Simulation summary

ZrWN2 (P-6) by r²SCAN → volume per atom 11.8 Å^3/atom
Al2PSb (R3m) by PET-MAD-S 1.6+D3(BJ) (machine-learned potential) → formation enthalpy -0.37 eV atom⁻¹
fluorite-type NiSi2 by LDA → density of states within about 0.4 eV of the Fermi energy 0.281 states/eV per atom
Ta (Im-3m), (110) surface, 18.5 Å film by EAM (force field) → surface energy 1.76 J/m² [experiment: Ta (bcc, Im-3m): mean surface energy = 2.8 J/m²]
Zn5S2Se2Te (Imm2) by MACE-MPA-0 (machine-learned potential) → bulk modulus B_0 56 GPa
SnSSe (Cm), two-dimensional structure, 2L by vdW-DF → hole effective mass (harmonic mean over directions) 0.432 mₑ
ZrHfS2Se2 (Pm), point defect Sb(Se) (next to 2 Hf and 1 Zr), 1 in every 8 substituted by PET-OMAD-S+D3(BJ) (machine-learned potential) → substitutional energy 2.43 eV
ordered Cd0.75Zn0.25S (P-43m), neutral point defect V(Zn), 32-atom simulation cell by PBE+D3(BJ) (remark: doubtful: the moment doesn't fit the electron count, so bands are partly filled on this k-mesh) → net spin magnetization integrated over the cell 0.505 μB, maximum local spin moment 0.075 μB
CaF2, (111) film, about 9 Å thick by LDA → computed bandgap 6.78 eV
HfCoB (P-62m) by r²SCAN (remark: doubtful: it includes the strain energy of another functional's geometry) → formation enthalpy -0.65 eV atom⁻¹
BAlN2 (P3m1) by HSE06 → computed bandgap 5.45 eV
W2ZnCdO8 (P2), neutral point defect V(O) (site 4 of 4), 24-atom simulation cell by PBE0@PBE → computed largest gap near E_F 3.485 eV, computed E_LUMO − E_HOMO 3.485 eV
Zn5S3SeTe(100) slab (Imm2), 5.9 Å slab by GGA-PBEsol → VBM depth below vacuum 5.11 eV
PtNiGeSi(100) slab (Pmn21), 5.3 Å slab by GGA-PBEsol → density of states within about 0.2 eV of the Fermi energy 0.506 states/eV per atom
Se (P3121), point defect Sb(Se), 11.1% Sb substitution by PBE+D3(BJ) → unit-cell parameter a 4.055 Å, lattice constant c 5.158 Å, average of the 2 shortest interatomic distances from the doping site 2.669 Å, relative change in volume per atom -0.075 %
ordered Sc0.5Al0.5N(010) slab (Pna21), 3.4 Å slab by LDA (remark: doubtful: it includes the strain energy of another functional's geometry) → surface energy 1.93 J/m²